Calculated properties

Formula, Symmetry, Method, ΔH_mix relative to CdGaBiTe (R3m) and CdAlBiTe (R3m) [meV atom⁻¹]
Cd4AlGa3Bi4Te4, R3m, r2SCAN, 0.883
Cd4Al3GaBi4Te4, R3m, r2SCAN, 1.007